First-principles data

free-standing Hf0.5Zr0.5O2 slab (parent phase: polar orthorhombic Pca21, orientation: (011), cation layers: 8), polar axis c, Hf and Zr in alternate planes, with 1 × (O replaced by NH) on each face per 37 Å² cell, faces named by its polarization as cut by r2SCAN+rVV10 (remark: not checked against measurements; the film left that phase as it relaxed, and what it became depends on the search) -> avg. bond length (cation layer no. 7 from the +P surface) 2.144 Å, avg. bond length (cation layer no. 8 from the +P surface) 2.120 Å